## BaCaSi₄ (P2/m), +2% uniaxial strain along [010], other dimensions held
GGA-PBEsol results
density of states within about 0.2 eV of the Fermi level: 0.207 states/eV per atom

## Cu₂SeBr₂ (Pmmm)
LDA results
density of states within about 0.2 eV of the Fermi level: 0.745 states/eV per atom

## Mo₂Ru₃ (P3̄m1), at 5 GPa
GGA-PBEsol results
density of states within about 0.2 eV of the Fermi level: 0.964 states/eV per atom

## strontium disilicide (P3̄m1)
GGA-PBE results
density of states within about 0.2 eV of the Fermi level: 0.202 states/eV per atom
mean Fermi velocity: 6.224 10⁵ m/s

## SmZnSi (P4/nmm), -1.5% uniaxial strain along [100]
GGA-PBE results
density of states within about 0.2 eV of the Fermi level: 2.461 states/eV per atom
spin polarisation near the Fermi level: 95.97 %
largest spin moment on one atom: 5.487 μB
energy relative to the unstrained cell: 1.318 meV/atom
uniaxial stress, positive in tension: -1.284 GPa

## GdRh3B (Pm-3m)
LDA results
density of states within about 0.2 eV of the Fermi level: 0.676 states/eV per atom
spin polarisation near the Fermi level: -0.52 %
largest spin moment on one atom: 7.083 μB

## HfSiP₂Cl₂ (Pm), at 0.5 GPa
LDA+SOC results
density of states within about 0.2 eV of the Fermi level: 0.147 states/eV per atom

## TaWRu₂ (Pmmm), at 10 GPa
LDA results
density of states within about 0.2 eV of the Fermi level: 0.974 states/eV per atom
mean Fermi velocity: 4.590 10⁵ m/s

## tantalum(IV) oxide (I4₁/amd)
LDA results
density of states within about 0.2 eV of the Fermi level: 0.218 states/eV per atom

## Mn₂RuPt (P4/mmm), at 2 GPa
GGA-PBEsol results
density of states within about 0.2 eV of the Fermi level: 0.781 states/eV per atom
spin polarisation near the Fermi level: 39.31 %
largest spin moment on one atom: 3.309 μB

## ZrTaNb₂N₄ (P6̄m2), +1.5% uniaxial strain along [0001]
r²SCAN results
density of states within about 0.2 eV of the Fermi level: 0.219 states/eV per atom
energy relative to the unstrained cell: 4.334 meV/atom
uniaxial stress, positive in tension: 8.570 GPa

## Hf₂Nb₃N₅ (R3̄m), at 20 GPa
LAK results
density of states within about 0.2 eV of the Fermi level: 0.356 states/eV per atom

## V2Se5 (I4/mmm)
GGA-PBEsol results
density of states within about 0.2 eV of the Fermi level: 0.746 states/eV per atom
elastic constant C11: 68.61 GPa
elastic constant C12: 90.98 GPa
elastic constant C13: 36.37 GPa
elastic constant C33: 43.19 GPa
elastic constant C44: 7.89 GPa

## TaRuCo2 (P4/mmm)
r²SCAN+rVV10 results
density of states within about 0.2 eV of the Fermi level: 0.880 states/eV per atom
mean Fermi velocity: 3.501 10⁵ m/s

## RuCoAl₂ (Fm3̄m)
r²SCAN results
density of states within about 0.2 eV of the Fermi level: 0.372 states/eV per atom
mean Fermi velocity: 6.170 10⁵ m/s

## ZnZr₂NiIn (Cmmm), at 2.5 GPa
LDA results
density of states within about 0.2 eV of the Fermi level: 0.584 states/eV per atom

## iron(II) chloride, 2D slab, on the lattice of MgCl2
GGA-PBE results
density of states within about 0.2 eV of the Fermi level: 0.947 states/eV per atom
spin polarisation near the Fermi level: -100 %
largest spin moment on one atom: 3.542 μB

## Cu₂NiAg (F4̄3m)
r²SCAN results
density of states within about 0.2 eV of the Fermi level: 0.426 states/eV per atom
mean Fermi velocity: 6.179 10⁵ m/s

## Ta₄CrC₅ (R3̄m), -1.5% biaxial strain in the (10-10) plane, other dimensions held
GGA-PBEsol results
density of states within about 0.2 eV of the Fermi level: 0.369 states/eV per atom
spin polarisation near the Fermi level: 16.90 %
largest spin moment on one atom: 1.611 μB
energy relative to the unstrained cell: 12.07 meV/atom
mean in-plane stress, positive in tension: -12.57 GPa

## TaNb₄C₅ (Amm2), on the lattice of TaNb4N5
r²SCAN results
density of states within about 0.2 eV of the Fermi level: 0.702 states/eV per atom

## HfZrC₂ (P4/mmm)
GGA-PBE results
density of states within about 0.2 eV of the Fermi level: 0.132 states/eV per atom
Drude plasma energy (mean over directions): 3.179 eV
Drude plasma energy (in the basal plane): 3.146 eV
Drude plasma energy (along c): 3.243 eV
resistivity times mean free path, ρλ (mean over directions): 30.76 10⁻¹⁶ Ω m²
resistivity times mean free path, ρλ (in the basal plane): 31.93 10⁻¹⁶ Ω m²

## tungsten monocarbide (P6₃mc)
GGA-PBE results
density of states within about 0.2 eV of the Fermi level: 0.249 states/eV per atom
mean Fermi velocity: 3.371 10⁵ m/s
shear modulus (Hill average): 64.99 GPa
Young's modulus (Hill average): 180.2 GPa
elastic constant C11: 336.8 GPa
elastic constant C12: 180.1 GPa
observed: WC (P-6m2): shear modulus 262 GPa (298 K); WC (hexagonal, P-6m2): Young's modulus 700 GPa

## Mn₃Co₃Sn₂ (P4̄m2)
WC results
density of states within about 0.2 eV of the Fermi level: 1.132 states/eV per atom
spin polarisation near the Fermi level: -51.10 %
largest spin moment on one atom: 2.928 μB

## TaCr₂MoN₄ (Pmm2)
GGA-PBE results
density of states within about 0.2 eV of the Fermi level: 0.489 states/eV per atom